Nb3V2Mn7 [R3m, no. 160], (11-26) surface plane
functional: r²SCAN
specific surface energy: 2.26 J/m²

AsF3 (trifluoroarsine) [R3m, no. 160]
functional: r2SCAN+rVV10
V/N: 16.0 Å3/atom

Ni2Al3 [P-4c2, no. 116]
functional: r²SCAN
V/N: 13.3 Å3/atom

SrLa3Ni2O8 [Amm2]
functional: r2SCAN+U
B_0: 154 GPa

Mn3FeC [Pm-3m, no. 221]
functional: r²SCAN
remark: the magnetic order is undecided
magnetization M: 0.00 μ_B/atom

MnBi2 [P-3m1, no. 164]
functional: r2SCAN+rVV10
maximum local magnetic moment: 3.81 Bohr magnetons
spontaneous magnetization: 0.00 T
abs((N_↑ − N_↓)/(N_↑ + N_↓)) at E_F: 0.00 %
FM stabilisation energy against the most favourable competing order: -122 meV per magnetic atom

NiAs-type FeSb [P63/mmc]
functional: r²SCAN
formation energy from the elements: 0.09 eV per atom
experimental value: formation enthalpy -10 kJ/mol

ZnSc2GaZrN5 [P3m1, no. 156]
functional: r²SCAN
calculated E_g: 1.31 eV

ScIrSbTe5 [C2/m, no. 12]
functional: r2SCAN+rVV10
V/N: 28.3 Å3/atom

Y3O3TeCl [R3m]
functional: HSE
calculated E_g: 1.59 eV

Mn3MoO6 [R-3, no. 148]
functional: r2SCAN+U
D_calc: 5.03 g/cm^3
energy above the convex hull of competing phases: 63 meV/atom

TeO3 (tellurium(VI) oxide) [Fd-3m, no. 227]
functional: r²SCAN
D_calc: 4.63 g/cm^3
energy above the convex hull of competing phases: 28 meV/atom
cohesive energy (E_coh): 3.60 eV per atom
experimental value: TeO3 (R-3c): density 5.1 g/cm³

KLiMn5Cu2As5 [P-4m2, no. 115]
functional: r²SCAN
magnetization M: 0.00 μ_B/atom

Ca3HfO5 [P2_1/c, no. 14]
functional: r²SCAN
V/N: 13.5 Å3/atom

MnIrB [Pmc2_1, no. 26]
functional: r²SCAN
V/N: 11.5 Å3/atom

FeTiSnO6 [P2_1, no. 4]
functional: r2SCAN+U+rVV10
maximum local magnetic moment: 3.87 Bohr magnetons
spontaneous magnetization: 0.06 T
FM stabilisation energy against the most favourable competing order: -124 meV per magnetic atom

CrFeGe [P4/mmm, no. 123]
functional: r²SCAN
V/N: 14.0 Å3/atom

SrMn2As2 [P-3m1, no. 164]
functional: r²SCAN
shear elastic modulus: 39 GPa
Young's modulus (Y): 94 GPa

Fe3CoAl4 [I4/mmm]
functional: r²SCAN
formation energy from the elements: -0.28 eV per atom

WCuSi [P2/c]
functional: r²SCAN
V/N: 13.3 Å3/atom

Cu2Ga2O5 [P-1, no. 2]
functional: r²SCAN
formation energy from the elements: -1.48 eV per atom

C18H16N4S2 [P2_1/c, no. 14]
functional: G0W0 with the Bethe-Salpeter equation (from r2SCAN)
remark: estimated for the indirect exciton, with the direct one at 1.74 eV
calculated G0W0+BSE optical gap: 1.45 eV

YNiTiS5 [P1]
functional: r2SCAN+rVV10
formation energy from the elements: -1.37 eV per atom

CoAlO3 [C2/m, no. 12]
functional: r2SCAN+U
shear elastic modulus: 105 GPa
Young's modulus (Y): 270 GPa

GaAlBN3 [Cc]
functional: r²SCAN
D_calc: 4.03 g/cm^3
energy above the convex hull of competing phases: 151 meV/atom
cohesive energy (E_coh): 5.57 eV per atom

Li4Ni3Mn3Nb2O16 [P1, no. 1]
functional: r2SCAN+U
remark: the magnetic order is undecided
maximum local magnetic moment: 2.65 Bohr magnetons
spontaneous magnetization: 0.12 T
FM stabilisation energy against the most favourable competing order: -19 meV per magnetic atom

ordered Mg0.5Zn2.5Ir [Pmm2, no. 25]
functional: r²SCAN
V/N: 15.2 Å3/atom

LiHg2Ni4AlO8 [P2/m, no. 10], (102) surface plane
functional: r2SCAN+U
remark: may be polar
specific surface energy: 1.09 J/m²

Ti2GeO5 [Imma, no. 74]
functional: r2SCAN+U
magnetization M: 0.00 μ_B/atom

MnTcO3 [R3c, no. 161], (01-15) surface plane
functional: r²SCAN
remark: may be polar
specific surface energy: 1.43 J/m²

Cu3O2(BO3) [P21/c]
functional: r2SCAN+U
calculated E_g (direct): 0.28 eV

SnSb2Se3S [Pnma, no. 62]
functional: r2SCAN+rVV10
V/N: 26.9 Å3/atom